First-principles data

crystal & system & method & remark & result \\
\hline
W-for-Sc substitution at the coincidence-type interphase boundary between (111)-oriented Al3Sc and (0001)-oriented Ru & one solute atom per 0.87 nm², matched at 3:13 surface cells, rotated by 16.1°, Ru strained by 2.7% and 2.7% & DFT (PBEsol) & not checked against measurements; an idealized interface, with no sites tried inside the Ru & minimum segregation energy over all sites, relative to a substitutional site in bulk Al3Sc (negative if bound) -1.23 eV \\
P_Al at the CSL interface between Al3Sc(111) and 3C-SiC(111) with Si termination of the 3C-SiC & substituting on the most compressed Al site, one solute atom per 1.16 nm², matched at 4:13 surface cells, rotated by 13.9°, SiC strained by 4.1% and 4.1% & r2SCAN meta-GGA & not checked against measurements; an idealized interface, with no sites tried inside the SiC & impurity segregation energy with respect to a substitutional lattice site in bulk Al3Sc (negative if bound) -0.65 eV \\
Mn in place of Al at the Al3Sc(111) / TaN(0001) (WC-type, N-terminated) coincidence interface & one solute atom per 0.87 nm², matched at 1:4 surface cells, rotated by 0°, TaN strained by -1.6% and -1.6% & DFT (PBEsol) & not checked against measurements; an idealized interface, with no sites tried inside the TaN & minimum segregation energy over all sites, relative to a substitutional site in bulk Al3Sc (negative if bound) -0.11 eV \\
substitutional Cl on the Al sublattice at the Al3Sc(111)/N-terminated wurtzite AlN(000-1) coincidence interface & substituting on the most open Al site, one solute atom per 1.16 nm², matched at 4:13 surface cells, rotated by 13.9°, AlN strained by 3.2% and 3.2% & r2SCAN meta-GGA & not checked against measurements; an idealized interface, with no sites tried inside the AlN; the solute relaxes over 1 Å off that site & impurity segregation energy with respect to a substitutional lattice site in bulk Al3Sc (negative if bound) -2.29 eV \\
W_Sc substitutional defect at the coincidence-site interface of Al3Sc(111) and TiN(111), the latter N-terminated & one solute atom per 0.87 nm², matched at 1:4 surface cells, rotated by 0°, TiN strained by -3.4% and -3.4% & RPBE & not checked against measurements; an idealized interface, with no sites tried inside the TiN & minimum segregation energy over all sites, relative to a substitutional site in bulk Al3Sc (negative if bound) -0.31 eV \\
W at an Al site of the [1-10] Σ3 (112) symmetric tilt grain boundary in ordered L1_2 Al3Sc & substituting for Al 0.9 Å from the boundary plane, one solute atom per 1.64 nm² & r2SCAN meta-GGA & not checked against measurements & impurity segregation energy with respect to a substitutional lattice site in bulk Al3Sc (negative if bound) 0.20 eV \\